DFT results

TaWMo4 (Cmmm), -1% biaxial strain in the (010) plane | PBEsol | lowest optical phonon at the zone centre (negative if imaginary): 144.2 cm⁻¹
ordered NiTe0.25S0.75 (Pm), +0.75% uniaxial strain along [100] | r2SCAN+rVV10 | density of states within about 0.2 eV of the Fermi level: 0.698 states/eV per atom | energy relative to the unstrained cell: 0.307 meV/atom | uniaxial stress, positive in tension: 0.663 GPa